{"formula": "AlF3", "sg": "C2/c", "xc": "HSE06", "E_form [eV per atom]": -3.65, "experimental value": "AlF3 (R-3c): formation enthalpy -1504 kJ/mol (298 K)"}
{"formula": "Mn2NH3S2", "sg": "P21/m, #11", "xc": "r2SCAN+rVV10", "E_form [eV per atom]": -0.72}
{"formula": "HfSnP2O8", "sg": "P1, #1", "xc": "PBE", "E_form [eV per atom]": -2.44}
{"formula": "NaFe2F6", "sg": "Cmmm", "xc": "r2SCAN+U", "E_form [eV per atom]": -2.69}
{"formula": "BeLiN", "sg": "P21/c, #14", "xc": "r2SCAN", "E_form [eV per atom]": -0.95}
{"formula": "CdFe2SiN4", "sg": "Pmn21", "xc": "r2SCAN", "E_form [eV per atom]": -0.39}
{"formula": "VCo2O6", "sg": "P42/mnm, #136", "xc": "r2SCAN", "E_form [eV per atom]": -1.66}
{"formula": "V(OH)F", "sg": "Pmn21", "xc": "r2SCAN", "E_form [eV per atom]": -2.11}
{"formula": "Cu2Pt3Sr", "sg": "Cmmm, #65", "xc": "r2SCAN", "E_form [eV per atom]": -0.47}
{"formula": "CaGe3Br8", "sg": "R-3m", "xc": "r2SCAN+rVV10", "E_form [eV per atom]": -0.98}
{"formula": "NH4PI4", "sg": "P-1, #2", "xc": "r2SCAN+D4", "E_form [eV per atom]": -0.29}
{"formula": "AuEuSb", "sg": "P63/mmc, #194", "xc": "r2SCAN", "E_form [eV per atom]": -0.99}